| Compound | System | Functional | Remark | Lowest removal energy found among the sites, with any ligands supplied by the surface [eV] |
|---|---|---|---|---|
| clean Si$_{0.5}$Ge$_{0.5}$(100)-p(2×2) with asymmetric dimers after uptake of 9.8 H/nm² | removal of one surface atom as SiH2(g), 1.23 nm² cell | HSE06//r2SCAN+rVV10 | not checked against measurements; a rebuilt layer, which a real surface needn't reach; an upper bound; one random arrangement of the alloy | 4.16 |
| GaAs(110) surface carrying 11.8 adsorbed fluorine atoms per nm², with no adsorbates beforehand | removal of one surface atom as GaF(g), 1.35 nm² cell | RPBE//r2SCAN+rVV10 | not checked against measurements; a rebuilt layer, which a real surface needn't reach; an upper bound | 2.32 |